Calculated properties

amorphous indium zinc oxide with an atomic In:Zn ratio of 1:5, O atom (bonded to 4 Zn; 3.43 Å from the defect) at interstitial H (charge -1; as H on metal; nearest metals Zn at 1.6 Å, Zn at 1.7 Å, Zn at 2.4 Å, Zn at 2.6 Å and Zn at 3.1 Å)
functional: HSE06 on r2SCAN geometries
remark: such values missed their lab check; a learned potential made the glass; usually not the lowest form at this charge
¹⁷O quadrupole coupling constant (C_Q): -2.38 MHz

gaseous WCl2(OH), name: dichloro(hydroxo)tungsten
functional: ωB97M-V//ωB97X-D3(BJ)
W 5d character of the orbital vacated on vertical ionization: 73 %
Cl 3p character of the orbital vacated on vertical ionization: 25 %
RMS radius of the vertically ionized orbital: 1.6 Å

bare W(110), reaction HfCp(OMe)3 → C8H13HfO3* + H* (by C-H scission; HfCp(OMe)3 = (cyclopentadienyl)trimethoxohafnium) at a full inhibitor layer of acetylacetone (enol) (bound by Hacac → C5H7O2* + ½ H2; 2.7 per nm²), less one molecule per cell,, 1.48 nm² cell, gas at 10 Pa
functional: transition-state theory on optB88-vdW//r2SCAN+rVV10
remark: not checked against measurements; from a constrained structure, not a true saddle; with estimated vibrations
Arrhenius activation energy E$_{a}$ with the adsorbed state as initial state, T = 250 °C: 1.16 eV
log10 k$_{fwd}$ (k$_{fwd}$ in s⁻¹, adsorbed reactant) at 250 °C: 2.0
log10 of the reactive sticking probability at 250 °C: -3.0

the reaction Ti(NH)F2* → TiNF2* + H* on N/Ti-terminated TiN(100)
functional: optB88-vdW//rev-vdW-DF2
remark: this method puts whole depositions too far uphill
reaction energy with each species adsorbed separately: 0.61 eV

In-Ga-Zn oxide (amorphous, 2:1:1 metal atomic ratio), Zn atom (bonded to 4 O at 1.89 to 2.07 Å) (the higher in coupling of 2 such), quenched sample no. 7, free of defects
functional: r²SCAN
remark: such values missed their lab check; a learned potential made the glass
⁶⁷Zn quadrupole coupling constant (C_Q): 27.2 MHz
electric field gradient asymmetry parameter: 0.66

H dissociation step SiH$_{2}$OC(CH$_{3}$)(CHC(CH$_{3}$)(O))(ad) → SiHOC(CH$_{3}$)(CHC(CH$_{3}$)(O))(ad) + H(ad) on the Si-terminated PtSi(011) slab (bulk cell with b < a < c)
functional: r2SCAN+rVV10//rev-vdW-DF2
remark: not checked against measurements
reaction energy with each species adsorbed separately: -0.78 eV

gas-phase reaction MoH2Cp2 + Si(NH2)4 → MoH(NH2)Cp2 + SiH(NH2)3, second reactant: a molecular model of an amino group; surface modeled: silicon nitride
functional: ωB97X-D3(BJ)
length of the newly formed Mo–N bond in the first product: 2.08 Å
Mayer bond order of the new Mo-N bond in the first product: 0.96
Hirshfeld charge of Mo in the first product: 0.47 e
Si–H internuclear separation for the new bond in the second-listed product: 1.49 Å
Mayer bond order (MBO) of the newly formed Si–H bond in the second product: 0.95
q(Si) (Hirshfeld, second product): 0.42 e

(110)-oriented silicon with hydrogen surface termination outside the reaction site, band of the wag of H bonded to two Si (one mode per cell) at the reacting site after the step Si2H5* → SiH* + SiH4(g) (at two bonded surface atoms (Si-Si2H5 and Si-H)), 1.3 nm² surface cell
functional: r2SCAN+rVV10
remark: not checked against measurements; this method's intensities are noisy on Si and Ge, and weak ones by twofold or more; the product may have lower forms
IR band intensity per simulation cell (electric field along the surface normal): 0.2 km/mol

zinc-blende carborundum, Mo-for-Si substitution, N$_{defect}$ = 1e20 cm^-3, charge state +2, free-carrier scattering omitted
functional: HSE06 (partly with r2SCAN force constants) + T-matrix and Boltzmann transport
remark: the same calculation in r2SCAN missed its lab check on dopants that give free carriers; the defect's scattering is probably a little low; from a small supercell, whose images affect the defect strongly
average phonon-defect scattering rate at 2 THz due to force-constant changes only: 0.19 ns⁻¹
average phonon-defect scattering rate at 3 THz due to force-constant changes only: 0.97 ns⁻¹
average phonon-defect scattering rate at 4 THz due to force-constant changes only: 3.0 ns⁻¹
average phonon-defect scattering rate at 6 THz due to force-constant changes only: 13 ns⁻¹
average phonon-defect scattering rate at 8 THz due to force-constant changes only: 48 ns⁻¹
average phonon-defect scattering rate at 12 THz due to force-constant changes only: 53 ns⁻¹

hydrogenated amorphous silicon carbonitride (SiCN:H) with 21% H (modelled as Si46N32C26H28), one Ne atom, at one cell's lowest site, centred 2.35 Å from the nearest atom of the undisturbed glass, closest contact Ne to H 2.38 Å
functional: r2SCAN+rVV10
remark: not checked against measurements; the glass is a bond-switching model
solution energy (relative to the free gas, negative if bound): -0.12 eV
change in zero-point energy on dissolution: 0.01 eV

an adlayer of PtCp on Pt(111), 1.29 nm² cell
functional: optB88-vdW//rev-vdW-DF2
remark: not checked against measurements
E$_{f}$ per adsorbate at 0.8 nm⁻² (average, referenced to Pt(s), CH$_{4}$(g) and H$_{2}$(g)): 5.03 eV
E$_{f}$ per adsorbate at 3.1 nm⁻² (average, referenced to Pt(s), CH$_{4}$(g) and H$_{2}$(g)): 5.03 eV
E$_{f}$ per adsorbate at 5.4 nm⁻² (average, referenced to Pt(s), CH$_{4}$(g) and H$_{2}$(g)): 5.97 eV

CH$_{3}$CHCH$_{2}$ on Mo(111)
functional: r2SCAN+rVV10//rev-vdW-DF2
remark: the same calculation in rev-vdW-DF2 missed its lab check on binding energies
harmonic Gibbs free energy of adsorption at 10 Pa and 200 °C: -0.51 eV
harmonic Gibbs free energy of adsorption at 10 Pa and 300 °C: -0.24 eV
harmonic Gibbs free energy of adsorption at 10 Pa and 400 °C: 0.02 eV

gas-phase dissociative electron attachment e⁻ + WF5(NHtBu) → WF4(NHtBu)⁻ + F
functional: r2SCAN-D4//ωB97X-D3(BJ)
remark: not checked against measurements
thermochemical threshold at 0 K: 3.52 eV

transition state of the gas-phase ligand exchange Ni(CH2CHCH2)Cp + Si2H6 → NiHCp + CH2CHCH2SiH2SiH3, reaction path with 2S+1 = 1
functional: ωB97X-D3(BJ)
r(Si–C) for the bond being formed: 2.04 Å
Mayer bond order (MBO) of the Si–C bond being formed: 0.68

amorphous InGaZnO4 of low density (5.53 g/cm³), Zn atom (bonded to 5 O; 2.22 Å from the defect) at an O vacancy holding one H (charge +1; as H on metal; the missing O was bonded to 3 Ga and 1 Zn; nearest metals Ga at 2.1 Å, Zn at 2.2 Å, Ga at 2.4 Å, Ga at 2.5 Å and Ga at 3.1 Å)
functional: r²SCAN
remark: such values missed their lab check; a learned potential made the glass; the structure isn't a minimum in HSE06
⁶⁷Zn quadrupole coupling constant (C_Q): 24.3 MHz
electric field gradient asymmetry parameter: 0.81

bare RuAl(110), surface Ru atom (bonded to 6 Al and 4 Ru, and to Sn of the adsorbate; level with the adsorbate-free surface's top heavy atom) beside intact adsorbed SnCl4, coverage 1.00 per nm²
functional: RPBE ΔSCF on r2SCAN+rVV10 geometries
remark: its lab check passed, but had no case like this; partly dissociated, with a bond stretched by over 18%; at best metastable, as a reacted form is lower
ΔBE(Ru 3d5/2) vs. the substrate peak: 0.07 eV

O-deficient, Ho-doped monoclinic Hf$_{0.5}$Zr$_{0.5}$O$_{2}$ (P21/c), 6.25% of cation sites holding Ho and 1.56% of O sites empty for charge neutrality, no applied stress, one SQS realization with cell contents Hf$_{15}$Zr$_{15}$Ho$_{2}$O$_{63}$
functional: r2SCAN+rVV10
remark: not checked against measurements
ε$_{∞}$ (mean): 4.65

bixbyite indium sesquioxide, Bi-for-In substitution, energetically preferred configuration in each charge state
functional: HSE
remark: not checked against measurements
change in charged-state formation energy at E$_{F}$ = VBM, q = +2, hydrostatic ΔV/V = -1.5%: 69 meV
change in charged-state formation energy at E$_{F}$ = VBM, q = +2, hydrostatic ΔV/V = +1.5%: -68 meV
E$_{f}$(ε) − E$_{f}$(0) for charge state q = +2 with E$_{F}$ at the VBM, biaxial strain ε = -2% in the (001) plane, most favorable orientation: 165 meV
E$_{f}$(ε) − E$_{f}$(0) for charge state q = +2 with E$_{F}$ at the VBM, biaxial strain ε = +2% in the (001) plane, most favorable orientation: -32 meV
change in defect formation energy at -1% strain under uniaxial stress along [110] for charge state +2, most favorable orientation, Fermi level at the VBM: 10 meV
change in defect formation energy at +1% strain under uniaxial stress along [110] for charge state +2, most favorable orientation, Fermi level at the VBM: -26 meV

ordered Ge$_{0.25}$Si$_{0.75}$ (space group P$\bar{4}$m2), W-for-Si substitution, ordered alloy, Wyckoff 1c, site NN: 4 Si, d$_{avg}$ = 2.36 Å
functional: r2SCAN with HSE06 band edges
remark: a charge may not be stable; this method missed its lab check
upper limit of the stable charge-state range: 0.00 e
lowest thermodynamically stable charge state: -1 e

Ge-doped monoclinic Hf$_{0.5}$Zr$_{0.5}$O$_{2}$ (P21/c) with 6.25% of cation sites substituted, in-plane lattice fixed to the polar phase's (111) plane at 0% biaxial strain, most stable orientation of this phase, one Hf$_{15}$Zr$_{15}$Ge$_{2}$O$_{64}$ special quasirandom structure
functional: r2SCAN+rVV10
remark: not checked against measurements; the monoclinic phase is strongly distorted
energy relative to the polar orthorhombic Pca2_1 film: 18.8 meV per formula unit

a-HfO$_{2}$/a-Al$_{2}$O$_{3}$ stack, Hf atom (bonded to 7 O at 2.05 to 2.37 Å; 2.9 Å from the defect's centre; 3.1 Å into the amorphous HfO2 from the interface) at an O vacancy (charge +1; spin moment 1 μB; 1.7 Å into the amorphous HfO2 from the interface) in a stack
functional: PBEsol ΔSCF on HSE06 geometries
remark: atoms' shifts narrowly missed their lab check; one small model of the interface; the mean of any spin-split line; includes a wider rearrangement of the stack; the carrier is trapped on other atoms nearby; includes a move of the unpaired electrons, which photoemission may not show; the frozen core made Hf's shifts 21% too large in test molecules
Hf 4f core-level shift relative to the same atom in the defect-free structure: -0.18 eV

h-BN (space group P63/mmc), vacancy of N next to interstitial H, at the measured lattice, charge +1, spin 1/2, about Cs symmetry
functional: DD-PBE0 on HSE06 geometries
remark: this charge is never the stable one
total spin population on the B atoms: 0.74 electrons
total spin population on the H atoms: 0.13 electrons
total spin population on the N atoms: 0.13 electrons

beta-trisilicon tetranitride, Mg-for-Si substitution, charge -1, spin 1/2, about Cs symmetry, nucleus: N with 2 Si at 1.74 Å and 1 Mg at 2.01 Å, with the most spin
functional: HSE
a$_{iso}$(¹⁴N): 23.6 MHz
dipolar hyperfine coupling T of ¹⁴N (A∥ = A$_{iso}$ + 2T): 35.9 MHz
e²Qq/h (¹⁴N): 4.95 MHz
asymmetry parameter η: 0.72
local spin population from Voronoi analysis: 0.741 electrons
site-projected net spin of s character (PAW sphere): 0.018 electrons

bare C54-TiSi2(001), O atom (bonded to C, and to Si and Ti of the surface) of intact adsorbed CF3COOH, coverage 0.64 per nm²
functional: r2SCAN ΔSCF on r2SCAN+rVV10 geometries
remark: not checked against measurements; the thin slab distorts; the surface is metastable, as it has a lower form
BE(O 1s) + Φ(adsorbate-free surface) − BE(O 1s, O bonded to C in CF$_{3}$COOH gas): -3.36 eV
O 1s binding-energy shift excluding final-state relaxation, relative to O bound to C in gaseous CF$_{3}$COOH and aligned to the vacuum level by adding the adsorbate-free work function: 0.20 eV
final-state contribution to the O 1s core-level shift relative to O bonded to C in gas-phase CF$_{3}$COOH, with the work function of the adsorbate-free surface added: -3.56 eV